DFT results

## a-InGaZnO4 cooled at a rate of 270 × 10¹² K/s, In atom (bonded to 5 O; 3.99 Å from the defect) at an O vacancy (charge 0; the missing O was bonded to 2 In and 1 Zn; nearest metals Zn at 1.7 Å, In at 1.8 Å, In at 2.3 Å, Ga at 3.2 Å and Ga at 3.2 Å)
DFT-r2SCAN results
remark: not checked against measurements; a learned potential made the glass; with the core hole its sign may differ
initial-state chemical shift of the In 1s binding energy from its mean in the defect-free film: -0.11 eV
defect-induced initial-state shift in the In 1s binding energy of the same atom: -0.01 eV